r2SCAN+D3(BJ) run on TeSe2 (C2/m), -1% uniaxial strain along [001] (remark: without LO-TO splitting) finished: highest zone-center phonon frequency = 229 cm-1
SevenNet-0 (machine-learned potential) run on CsCl-type InRh, -1% equibiaxial strain in (001) (remark: without LO-TO splitting) finished: highest zone-center phonon frequency = 156 cm-1
DFT-PBEsol run on CdZn4Se4Te (Imm2), at 1.5 GPa (remark: without LO-TO splitting) finished: highest zone-center phonon frequency = 233 cm-1
MACE-MPA-0 (machine-learned potential) run on tetragonal Ru2RhTa (I-4m2) (remark: without LO-TO splitting) finished: highest zone-center phonon frequency = 180 cm-1